[revPBE0] ZnMn2TiO6 [R3, no. 146], -0.75% (0001) biaxial strain: computed bandgap = 3.4 eV
[rVV10] MoSe3 [Cmcm]: mass per unit volume = 5.433 g/cm^3, average nearest-neighbour interatomic distance = 2.421 Å, unit-cell edge length a = 4.867 Å, b = 16.89 Å, lattice parameter c = 4.950 Å, average Se-site bond length (first coordination sphere) = 2.505 Å
[GGA-PBEsol] K2CdSiSe4 [I-42m, no. 121]: mh* (harmonic average over directions) = 1.217 mₑ
[r²SCAN] BaSrScFeO6 [F-43m, no. 216] (remark: not the ground state): ΔHf = -2.8 eV atom⁻¹